Computed values

Formula	System	Theory	Workfunction [eV]
BaZn	(110)-oriented film, about 11 Å thick, with Ca for the outermost Ba	optB88-vdW	2.23